| formula | space group | system | theory | remark | static dielectric constant κ | expt. |
|---|---|---|---|---|---|---|
| CaPtF₆ (calcium hexafluoroplatinate) | R3̄, #148 | - | PBE | - | 4.9 | - |
| cubic BaSnO3 | Pm-3m | started as Pm-3m | PBEsol | doubtful | 20.7 | static permittivity 18 (298 K, at 2.5 MHz) |
| stishovite (silica) | P4₂/mnm, #136 | 8 GPa | PBEsol | - | 9.9 | SiO2 (amorphous, fused quartz) at ambient pressure: static permittivity 3.9 (at 1 MHz) |
| rock-salt calcium oxide | - | - | PBEsol+D4 | - | 15.3 | static permittivity 12 (NaCl type) |
| Mg₂ZnO₃ | P3̄m1, #164 | -0.8% strain applied along the [0001] axis | r2SCAN | - | 13.3 | - |
| Li₂S (lithium sulfide) | Fm3̄m, #225 | keeping the Li₂Se lattice | PBEsol | - | 9.9 | - |
| MgCdTe₂ | I4̄2d, #122 | - | PBEsol | - | 9.5 | - |
| tetragonal hafnium oxide | - | - | PBE | - | 136.7 | HfO2 (phase not stated): static permittivity 24 |
| SnWO₅ | Pmc2₁, #26 | -1% strain applied along the [001] axis | r2SCAN | - | 8.2 | - |
| β-Si3N4 | P63/m | - | PBEsol | - | 8.3 | static permittivity 7.9 (β, ceramic, 298 K) |
| SnGeO₄ | P2/c, #13 | under biaxial strain of -3.6% in the (100) plane, other dimensions fixed | r2SCAN | - | 12.2 | - |
| NaCl-type calcium selenide | - | +1.12% shear, axes [001] and [110] | PBEsol | - | 12.0 | unstrained CaSe (Fm-3m): static permittivity 7.8 |